At the DFT-HSE06 level, vacant N site near the boundary between Al2O3 and Al0.25Ga0.75N(0001) (1.5 Å into the Al0.25Ga0.75N from interface 1, the Ga face, (0001), of Al0.25Ga0.75N against Al2O3, total charge +1, reaction: the N vacancy + H2 → 2 H on its cations) (remark: one path at one site in one model; the H2 is bound to the site; the start is hardly a minimum; not checked against measurements) shows a forward activation energy of 0.03 eV and a total-energy change from initial to final state of -1.74 eV. At the DFT-PBEsol level, F in hcp Ru at the symmetric tilt grain boundary with boundary plane (10-11) and rotation axis [1-210] (one solute per 0.66 nm² of boundary area) (remark: the same calculation in r2SCAN missed its lab check) shows a solute segregation energy to the lowest-energy site from a substitutional site in bulk Ru (negative if bound) of -0.73 eV. According to RPBE//r2SCAN+rVV10, the reaction O-H* + Mo(MeCp)(CO)2(NO) → O-Mo(CO)2(NO)* + MeCpH (Mo(MeCp)(CO)2(NO) = dicarbonyl(methylcyclopentadienyl)(nitrosyl)molybdenum) on TiN(111) terminated by a full O overlayer where the next N plane would sit, with one H per three O (0.93 nm² surface unit cell) (remark: not checked against measurements; the gaseous product is hardly bound there) has a reaction energy to the adsorbed products, relative to the separated reactants of 1.38 eV. According to DD-PBE0 on HSE06 geometries, interstitial C in wurtzite AlN in P63mc (charge 0, spin 1, about Cs symmetry, nucleus: Al with 4 N at 1.81 to 1.87 Å, 2.81 Å from the atom with the most spin) (remark: the ground state is unsure; the isotropic part lacks core polarization) has an isotropic component of the aluminum-27 hyperfine interaction of 40.6 MHz and a b(²⁷Al) = (A∥ − A_iso)/2 of 3.92 MHz. At the HSE06 ΔSCF on r2SCAN+rVV10 geometries level, an O atom (bonded to Mo, and to Zr of the surface) of intact adsorbed MoO2Cl2 on clean monoclinic ZrO2(-111) surface (θ = 0.75 nm⁻²) (remark: not checked against measurements; at best metastable, as a reacted form is lower) shows an O 1s binding energy minus that of O bonded to Mo in gaseous MoO2Cl2 of -2.64 eV. At the transition-state theory on optB88-vdW//r2SCAN+rVV10 (no better than guessing on published processes) level, the initial uptake of MoO2Cl2 after the inhibitor butyl(dimethylamino)dimethylsilane (100 Pa; a layer with a one-molecule gap in each cell wherever it stays) on bare Mo(110) versus amorphous SiO2 with 4.1 OH per nm² (precursor at 10 Pa) (remark: r2SCAN+rVV10 missed its lab check on sticking probabilities; first steps on ideal surfaces, not a film's selectivity; one patch of a glass that a learned potential made; the slab has a lower form; this approach missed its lab check on selectivity; uptake on Mo(110) is rough; uptake on SiO2 may be too high) shows a base-10 logarithm of the uptake rate on Mo(110) relative to SiO2 at 250 °C of 4.7 and a base-10 logarithm of the uptake rate on Mo(110) relative to SiO2 at 400 °C of 4.7. At the HSE06 + transition-state theory with a kT/h prefactor level, an O vacancy near the o-Hf0.5Zr0.5O2(100)/a-Al2O3 interface (0.0 Å into the amorphous Al2O3 from interface 1, total charge +1, reaction: H in the O vacancy → the vacancy + H on a nearby anion) (remark: one path at one site in one model; not checked against measurements) shows a log₁₀ of the forward reaction rate (s⁻¹) including zero-point energy at 125 °C of -20.1 and a log₁₀ of the forward reaction rate (s⁻¹) including zero-point energy at 400 °C of -6.4. At the HSE06 on r2SCAN geometries level, an O atom (neighbours Ga at 1.86 Å (which has 4 O), Zn at 1.98 Å (5 O), Ga at 2.09 Å (6 O), In at 2.39 Å (3 O); 3.49 Å from the defect) at an O vacancy (charge 0; the missing O was bonded to 1 In, 1 Ga and 2 Zn; nearest metals In at 1.5 Å, Ga at 1.8 Å, Zn at 2.2 Å, Zn at 2.7 Å and Ga at 3.5 Å) in amorphous phase of InGaZnO4 (3 K/ps quench) (remark: such values missed their lab check; a learned potential made the glass; includes a lasting rearrangement of the glass) shows a C_Q (e²qQ/h) of ¹⁷O of 3.07 MHz and an asymmetry ηQ of the quadrupole coupling tensor of 0.85. According to transition-state theory on ωB97M-V//r2SCAN+rVV10, the reaction O-SiMe3* + HfCl4 → O-HfCl3* + SiMe3Cl (inhibitor's displacement; following O-H* + SiMe3(NMe2) → O-SiMe3* + HNMe2; the grafted Si is bonded to one O of the surface) on α-cristobalite SiO2(101) with 4.9 single silanols per nm² (1.63 nm² cell) (remark: not checked against measurements) has a log10 of the reaction rate per free site in s⁻¹ from the gas at 1 Torr and 200 °C of -9.0, a log10 of the reaction rate per free site in s⁻¹ from the gas at 1 Torr and 300 °C of -7.6, a log10 of the reaction rate per free site in s⁻¹ from the gas at 1 Torr and 400 °C of -6.5, a log k (base 10, s⁻¹) referenced to the adsorbed state, T = 100 °C of -13.8, a log k (base 10, s⁻¹) referenced to the adsorbed state, T = 200 °C of -8.5 and a log k (base 10, s⁻¹) referenced to the adsorbed state, T = 300 °C of -5.0. At the PBE0-D3(BJ)//ωB97X-D3(BJ) level, the reaction PtO(OH)(g) + e⁻ → PtO(g) + OH⁻(g) (remark: not checked against measurements) shows a thermochemical onset at 0 K of 1.77 eV. At the scalar-relativistic r2SCAN level, the isolated neutral Be–Os diatomic system (lowest state found, referenced to the free atoms) (remark: not checked against measurements) shows a potential energy of interaction with the atoms 0.15 Å apart of 8885.9 eV, a potential energy of interaction with the atoms 0.2 Å apart of 4894.1 eV, a potential energy of interaction with the atoms 0.25 Å apart of 2979.8 eV, a potential energy of interaction with the atoms 0.3 Å apart of 1949.1 eV, a potential energy of interaction with the atoms 0.35 Å apart of 1328.1 eV and a potential energy of interaction with the atoms 0.4 Å apart of 927.2 eV. According to DFT-HSE06, an O vacancy (charge +1; the missing O was bonded to 3 In and 2 Zn; nearest metals In at 2.4 Å, Zn at 2.4 Å, In at 2.5 Å, Zn at 2.5 Å and In at 2.6 Å) in amorphous multicomponent oxide with In, Ga and Zn cations in a mole ratio of 4:1:1 (remark: not checked against measurements; a learned potential made the glass; it may ionize in a larger cell) has a relative energy referenced to the average of the two adjacent charge states (if positive, not stable at any Fermi level) of 0.54 eV. At the PBEsol at r2SCAN's lattice level, Ca on Hf's site next to N on O's site in monoclinic HfO2 in P21/c (charge +1, at a 3-fold site of O, C1 symmetry, local vibrational mode: the only one, mainly a stretch of O-N) (remark: its lab check passed, but had no case like this) shows a harmonic vibrational wavenumber of 1359 cm^-1. At the DD-RSH-CAM level, a Ta dopant on a Mg site in rutile MgF2 in P42/mnm shows a zero-phonon line (ZPL) for electron capture at q = +3 of 8.07 eV, a lattice relaxation energy for electron capture by the +3 charge state of 2.31 eV, a mean energy of the phonons coupled to electron capture by a center of charge +3 of 62 meV, a classical barrier height Eb for radiationless electron capture at defect charge +3 of 3.60 eV, an emission peak energy for radiative electron capture in charge state +3 of 5.77 eV and an emission linewidth at 300 K for electron capture by the +3 charge state of 0.98 eV. According to B3LYP-D4/C-PCM with no outer waters, aqueous [Hg(CH3N5)(OH)(H2O)2]⁺ (distorted seesaw, singlet, ligand bound by 1 ring N, protonated at ring N; ligand, in any protonation state: 5-aminotetrazolate) has a highest ν_harm of 3845 cm^-1. At the BEEF-vdW on rev-vdW-DF2 geometries level, an ordered monolayer of the thiol C6H6S (R-SH → RS* + ½ H2, R = phenyl) on bare Mo(110) surface (remark: this kind of calculation missed its lab check) shows a most favourable monolayer density in terms of energy per molecule (of 3.58, 4.09 and 4.77) of 4.09 molecules/nm². According to DFT-r2SCAN, an O atom (bonded to 4 Zn; 2.81 Å from the defect) at an O vacancy (charge 0; the missing O was bonded to 2 Ga and 1 Zn; nearest metals Ga at 1.4 Å, Ga at 1.6 Å, Zn at 1.7 Å, Zn at 3.3 Å and Zn at 3.4 Å) in non-crystalline Ga-Zn oxide of metal composition Ga:Zn = 1:5 (remark: such values missed their lab check; a learned potential made the glass) has a C_Q (e²qQ/h) of ¹⁷O of 1.64 MHz and an asymmetry ηQ of the quadrupole coupling tensor of 0.49. According to r2SCAN+rVV10//rev-vdW-DF2, the reaction Al(N(CH3)2)Cl* → Al(N(CH3)2)* + Cl* on Al-terminated θ-CuAl2(001) (remark: this method puts whole depositions too far uphill) has an energy change of the surface reaction, each species adsorbed on its own of 0.64 eV. According to transition-state theory on HSE06-D3(BJ)//r2SCAN+rVV10, the reaction Ru(CO)3(tmm·H)* + H2 → RuH(CO)3(tmm·H)* + H* (with that H on an atom that held the fragment, and then RuC7H8O3 leaves to the gas) on amorphous Ta2O5 with 4.7 OH per nm², carrying the product of O-H* + Ru(tmm)(CO)3 → O-Ru(CO)3(tmm·H)* (1.27 nm² cell, gas at 10 Pa) (remark: not checked against measurements; one patch of a glass that a learned potential made; the slab has a lower form) has an Arrhenius activation energy of the reaction from the adsorbed state at 250 °C of 1.08 eV, a log10 of the first-order rate constant for reaction of the adsorbed species, in s⁻¹, at 250 °C of 0.9, a log10(k_−1/s⁻¹) for the reverse step at 250 °C of -2.2, an Ea,des of the gaseous product at 250 °C (Arrhenius) of 1.16 eV, a log10 of the rate coefficient for desorption of the gaseous product in s⁻¹ at 250 °C of 8.0 and a log10 of the probability of reaction per gas-surface collision at 250 °C of -9.4. At the ωB97M-V/C-PCM//B3LYP-D4 with no outer waters level, [Ru(H2O)6]³⁺(aq) + Br⁻(aq) ⇌ [RuBr(H2O)5]²⁺(aq) + H2O (remark: the same calculation in ωB97M-V/SMD missed its lab check) shows a decadic logarithm of the complexation constant at 25 °C of 15.1. At the r2SCAN+rVV10 with HSE06 band edges level, interstitial W in As2Se3 in C2/m (remark: a lower state may be missing; such peaks were too low in GaN; this method missed its lab check on levels) shows an Eem (radiative h⁺ capture, initial charge 0) of 0.40 eV. At the r2SCAN+rVV10 level, tetragonal (P42/nmc) ZrO2 with Al on 6.25% of the cation sites, Ga on 6.25% of the cation sites and compensating vacancies on 3.12% of the O sites (stress-free, one quasi-random Zr28Al2Ga2O62 cell) (remark: the tetragonal cell is distorted, and is tetragonal only on average) shows a mean Z* of Al of 3.21 e, a mean Z* of Zr of 5.29 e, a mean Z* of Ga of 3.36 e and a mean Z* of O of -2.60 e. According to DFT-PBEsol, Pca2₁ HfO2 with La on 6.25% and Nb on 6.25% of the cation sites ((001) film, εxx = εyy = 0%, single SQS cell (Hf28La2Nb2O64)) (remark: not checked against measurements) has a calculated band gap (counting any defect levels) of 3.08 eV. At the ωB97M-V//PBE0-D3(BJ) level, the gas-phase reaction CoHI → Co + HI (remark: not checked against measurements; spin-orbit coupling is treated only roughly) shows a reaction enthalpy ΔHr at T = 298 K of 195.1 kJ mol⁻¹, a Gibbs energy change on reaction at 298 K and 1 bar of 166 kJ mol⁻¹, a Gibbs energy change on reaction at 500 K and 1 bar of 146 kJ mol⁻¹ and a Gibbs energy change on reaction at 700 K and 1 bar of 126 kJ mol⁻¹. According to PBEsol on r2SCAN geometries, substitutional P on the C sublattice at an anti-phase boundary on (110) in SiC in F-43m (after a lateral shift from the ideal structure, charge state +1) (remark: not checked against measurements; the reference site may not be converged) has a segregation energy at the site closest to the fault plane (negative = bound) of -1.288 eV. At the r2SCAN-D4/SMD//B3LYP-D4 level, the aqueous cleavage of the B-O bond of [B(OH)3-OH]⁻ by H2O2 (keeping its O-O bond) (reactants plus 3 explicit H2O, etchant conc. 1 M, dissociative mechanism) (remark: this method missed its lab check; the change with temperature is unreliable) shows a lg(k/s⁻¹) per bond from Eyring theory at 80 °C and c(etchant) = 1 mol/L of 6.7. According to DFT-PBEsol, (Sr, Ti)-codoped w-GaN with Sr on 4.17% and Ti on 4.17% of cation sites (fully relaxed, single Ga44Sr2Ti2N48 SQS) (remark: the same calculation in r2SCAN+rVV10 missed its lab check) has an electronic dielectric constant in the basal plane of 6.13 and an εzz^∞ (z ∥ c) of 6.35. According to DFT-HSE06, an N dangling bond (backed by two Si) with added H near the interface of Si3N4 on Si(001) (0.4 Å into the amorphous Si3N4 from interface 1) (remark: one site in one model; shallow levels aren't counted; a lower structure may be missing) has a single stable charge state over the full range of EF in the Si gap of 0.00 e. According to DFT-r2SCAN, zinc on the aluminum site near the interface of a-Al2O3 on a-InGaZn4O7 (site in the amorphous Al2O3 film, 2.1 Å off interface 1, CN = 4 (O)) (remark: one site in one model; shallow levels aren't counted) has a most stable charge state over the full EF range of the a-InGaZn4O7 bandgap of -1 e. At the r2SCAN+rVV10//rev-vdW-DF2 level, Al–N(CH3)2 bond scission in Al(N(CH3)2)(Me-amd)* yielding Al(Me-amd)* + N(CH3)2* on IrAl(110) with Al/Ir termination (Me-amd: N,N'-dimethylacetamidinate) (remark: this method puts whole depositions too far uphill) shows an energy change of the surface reaction, each species adsorbed on its own of 0.27 eV. According to B2GP-PLYP-D3(BJ)//ωB97X-D3(BJ), the gas-phase dissociative ionization e⁻ + TeH(SMe) → Te(SMe)⁺ + H + 2 e⁻ (remark: not checked against measurements; a ground state's spin is unsure) has a thermochemical onset at 0 K of 10.56 eV. According to PBE0-D3(BJ)//ωB97X-D3(BJ), gaseous SiH3(SMe) (name: (methanethiolato)silane) (remark: not checked against measurements) has a vertical ionization energy of 9.09 eV and an adiabatic ionization potential of 8.82 eV.